Si dangling bond back-bonded to two Si and one O near the HfO2/Si(001) interface, 0.6 Å into the Si from interface 2, the lower (001) face of Si against HfO2, total charge 0, reaction: Si• + H2O → Si-OH + H / HSE06 (remark: one path at one site in one model; the released atom ends up bonded, not free; an end point may not be fully relaxed; not checked against measurements) / EFS relative to neutral DB + H2O(g): -0.63 eV